- amorphous SiO<sub>2</sub> with 4.1 OH/nm², HfCl4 adsorbed on a full inhibitor layer of 2,2,6,6-tetramethyl-3,5-heptanedione (enol) (bound by Hthd + OH* → C11H19O2* + H2O; 1.4 per nm²), cell footprint 1.45 nm²: transition-state theory on HSE06-D3(BJ)//r²SCAN+rVV10 (remark: not checked against measurements; one patch of a glass that a learned potential made; the reference layer relaxed to a lower form; the slab has a lower form; with estimated vibrations) molecular desorption activation energy from the local Arrhenius slope at 250 °C 1.07 eV, log10 k<sub>des</sub> (k<sub>des</sub> in s⁻¹) for desorption of the intact molecule at 150 °C 5.5, log10 k<sub>des</sub> (k<sub>des</sub> in s⁻¹) for desorption of the intact molecule at 250 °C 7.9, log10 k<sub>des</sub> (k<sub>des</sub> in s⁻¹) for desorption of the intact molecule at 350 °C 9.6